bare W(110) slab, surface W atom (bonded to H and 10 W, and to Cl of the adsorbate; level with the adsorbate-free surface's top heavy atom) beside reacted HCl (split into Cl (on W) and H (on W)), coverage 0.88 per nm² by PBEsol ΔSCF on r2SCAN+rVV10 geometries (remark: its lab check passed, but had no case like this; other products may be lower) → W 4f7/2 BE (vs. EF, one-point calibration to experiment) 31.32 eV, W 4f7/2 core-level shift with respect to the substrate line -0.07 eV
clean NiAl(110) slab, W atom (in F5W; bonded to 5 F, and to Ni of the surface) of reacted WF6 (split into F5W (on Al and Ni) and F (on Al)), coverage 1.08 per nm² by RPBE ΔSCF on r2SCAN+rVV10 geometries (remark: its lab check passed, but had no case like this; its calibration, in a metal, may not carry over; other products may be lower; less sure for a transition metal in a compound) → W 4f7/2 BE (vs. EF, one-point calibration to experiment) 33.44 eV
bare Ru(0001) slab, W atom (bonded to 6 F, and to Ru of the surface) of intact adsorbed WF6, coverage 0.99 per nm² by RPBE ΔSCF on r2SCAN+rVV10 geometries (remark: its lab check passed, but had no case like this; its calibration, in a metal, may not carry over; less sure for a transition metal in a compound) → W 4f7/2 BE (vs. EF, one-point calibration to experiment) 33.90 eV
bare amorphous InGaZnO4, W atom (bonded to 6 C, and to Ga of the surface) of intact adsorbed W(CO)6, coverage 0.86 per nm² by PBEsol ΔSCF on r2SCAN+rVV10 geometries (remark: its lab check passed, but had no case like this; one small patch, and a learned potential made the glass; its calibration, in a metal, may not carry over; a bond of the surface opens; less sure for a transition metal in a compound) → binding energy Eb of the tungsten 4f7/2 level with respect to the vacuum level of the surface without adsorbates (calibrated to one measured line) 37.79 eV
bare Co(0001) slab, W atom (in C5O5W; bonded to 5 C, and to 3 Co of the surface) of reacted W(CO)6 (split into C5O5W (on Co) and CO (on Co)), coverage 1.19 per nm² by r2SCAN ΔSCF on r2SCAN+rVV10 geometries (remark: its lab check passed, but had no case like this; its calibration, in a metal, may not carry over; other products may be lower; less sure for a transition metal in a compound) → W 4f7/2 BE (vs. EF, one-point calibration to experiment) 30.96 eV
monoclinic HfO2(010) between W(110) electrodes, W atom (bonded to 10 W at 2.56 to 3.27 Å; in the electrode's outer plane) in a stack by PBEsol ΔSCF on r2SCAN geometries (remark: atoms' shifts narrowly missed their lab check; one small model of the interface) → W 4f7/2 BE (vs. EF, calibrated to one measured line) 30.83 eV, W 4f core-level shift relative to the mean binding energy inside the electrode -0.26 eV, initial-state shift ΔEB of the W 4f level relative to its mean in the interior of the electrode -0.11 eV, final-state contribution to the W 4f core-level shift relative to the mean line inside the electrode -0.15 eV
(111)-oriented CoSi2 with a bare surface ending in the atomic planes Si, Co, Si, W atom (in F5W; bonded to 5 F, and to Co of the surface) of reacted WF6 (split into F5W (on Co and Si) and F (on Si)), coverage 0.91 per nm² by r2SCAN ΔSCF on r2SCAN+rVV10 geometries (remark: its lab check passed, but had no case like this; its calibration, in a metal, may not carry over; other products may be lower; less sure for a transition metal in a compound) → W 4f7/2 BE (vs. EF, one-point calibration to experiment) 33.77 eV
α-quartz SiO2(0001) with a geminal silanol surface concentration of 9.7 × 10¹⁴ cm⁻², W atom (in C12H31N4W; bonded to 4 N, and to O of the surface) of reacted W(NtBu)2(NMe2)2 (turned into C12H31N4W (with H from the slab, on O)), coverage 0.70 per nm² by r2SCAN ΔSCF on r2SCAN+rVV10 geometries (remark: its lab check passed, but had no case like this; its calibration, in a metal, may not carry over; other products may be lower; less sure for a transition metal in a compound) → binding energy Eb of the tungsten 4f7/2 level with respect to the vacuum level of the surface without adsorbates (calibrated to one measured line) 38.65 eV
bare Ir(111) slab, W atom (in C4O4W; bonded to 4 C, and to 3 Ir of the surface) of reacted W(CO)6 (split into C4O4W (on Ir) and 2 × CO (on Ir)), coverage 0.98 per nm² by RPBE ΔSCF on r2SCAN+rVV10 geometries (remark: its lab check passed, but had no case like this; its calibration, in a metal, may not carry over; other products may be lower; less sure for a transition metal in a compound) → W 4f7/2 BE (vs. EF, one-point calibration to experiment) 31.00 eV